{"formula": "LaScIr", "sg": "P4/nmm", "xc": "GGA-PBE", "formation energy from the elements [eV per atom]": -0.69}
{"formula": "CeFe2P2", "sg": "I4/mmm", "xc": "r2SCAN+rVV10", "formation energy from the elements [eV per atom]": -0.89}
{"formula": "ZrRu3B2", "sg": "P6/mmm", "xc": "r²SCAN", "formation energy from the elements [eV per atom]": -0.50}
{"formula": "F2 N1 P1", "sg": "Cmc2_1, No. 36", "xc": "GGA-PBE", "formation energy from the elements [eV per atom]": -1.75}
{"formula": "Cr1 Mn1 Te2", "sg": "P-3m1, No. 164", "xc": "r2SCAN+rVV10", "formation energy from the elements [eV per atom]": -0.41}
{"formula": "Co3 Fe2 Ni1 Si2", "sg": "P-4m2, No. 115", "xc": "r²SCAN", "formation energy from the elements [eV per atom]": -0.35}
{"formula": "F4 Fe1 Rb2", "sg": "I4/mmm, No. 139", "xc": "HSE06", "formation energy from the elements [eV per atom]": -2.76}
{"formula": "Bi1 I3", "sg": "R-3, No. 148", "xc": "GGA-PBE", "formation energy from the elements [eV per atom]": -0.49, "measured": "Bi1 I3 (AsI3 type, R-3): formation enthalpy = -36 kcal/mol (298 K)"}
{"formula": "Cu1 F6 Fe1 Rb2", "sg": "I4/mmm, No. 139", "xc": "r2SCAN+U", "formation energy from the elements [eV per atom]": -2.59}
{"formula": "Co2(SO4)2(OH)·H2O", "sg": "P1, No. 1", "xc": "r2SCAN+U", "formation energy from the elements [eV per atom]": -1.38}
{"formula": "Re7B3", "sg": "P63mc", "xc": "GGA-PBE", "formation energy from the elements [eV per atom]": -0.22}
{"formula": "Cu1 Mo3 S3", "sg": "P6_3/mmc, No. 194", "xc": "r²SCAN", "formation energy from the elements [eV per atom]": -0.53}
{"formula": "Mg1 Mo1 O6 Ra2", "sg": "P6_3mc, No. 186", "xc": "r²SCAN", "formation energy from the elements [eV per atom]": -2.77}
{"formula": "LiSbSeS", "sg": "Cc", "xc": "HSE06", "formation energy from the elements [eV per atom]": -0.69}
{"formula": "F8 Fe2 Ni1", "sg": "C2/m, No. 12", "xc": "r2SCAN+U", "formation energy from the elements [eV per atom]": -2.47}
{"formula": "Ag2Fe4Se2S5", "sg": "C2", "xc": "r²SCAN", "formation energy from the elements [eV per atom]": -0.42}